Simulation summary

Q: What does RPBE+D3 give for a sheet of BiSbSeTe2 (remark: doubtful)?
A: The IP is 5.2 eV.

Task: estimate the GGA-PBEsol result for a sheet of Sn2ZnO3.
Answer: IP 5.2 eV

Q: What does GGA-PBEsol give for a sheet of ordered In0.5Ga0.5S (remark: doubtful)?
A: The IP is 6.6 eV.

Task: estimate the GGA-PBE result for a sheet of MnBiSbSe4.
Answer: IP 5.0 eV

Q: What does r²SCAN give for a sheet of WTe2?
A: The IP is 4.9 eV.

Task: estimate the LDA result for a sheet of germanium monosulfide (uniaxial strain of +1.2% in the sheet plane, transverse to the shortest primitive vector).
Answer: IP 4.8 eV

Q: What does GGA-PBE give for a sheet of Sc2SeTe2 (uniaxially strained in-plane by +3%, normal to a shortest lattice vector, remaining dimensions unchanged)?
A: The IP is 5.4 eV.

Q: What does LDA give for a sheet of BiSb3S6?
A: The IP is 6.1 eV.